## WGeSi (I4mm), +0.75% biaxial strain in the (001) plane
PBEsol results
atomic volume: 14 Å3/atom